Simulation summary

When La2Y2CBi2 in I4/mmm is calculated with r²SCAN+rVV10, the ΔEf is -1.0 eV per atom.
When V3O4F2 in Pc is calculated with r²SCAN+U, the ΔEf is -2.7 eV per atom.
We ran DFT (r2SCAN) on Ca4Ag3Ga in P4/mmm and found that its ΔEf is -0.3 eV per atom.
We ran r²SCAN+rVV10 on K2TlUS4 in P2/m and found that its ΔEf is -1.4 eV per atom.
We ran DFT (r2SCAN) on Sr6Y2Ga4O15 in C2 and found that its ΔEf is -2.9 eV per atom.
When Cu4IBr2Cl in I-42m is calculated with DFT (r2SCAN), the ΔEf is -0.3 eV per atom.
When NaLa3GeS7 in P63 is calculated with DFT (r2SCAN), the ΔEf is -1.9 eV per atom.
We ran DFT (r2SCAN) on TiNbMo in P3m1 and found that its ΔEf is -0.1 eV per atom.
We ran DFT (r2SCAN) on Mg2Ag3In in P-3m1 and found that its ΔEf is -0.2 eV per atom.
We ran DFT (r2SCAN) on Y8RhGa2 in C2/m and found that its ΔEf is -0.4 eV per atom.
We ran DFT (r2SCAN) on BaAu4In2Al in R-3m and found that its ΔEf is -0.5 eV per atom.
We ran r²SCAN+U on Tl2CuPdF6 in I4/mmm and found that its ΔEf is -1.8 eV per atom.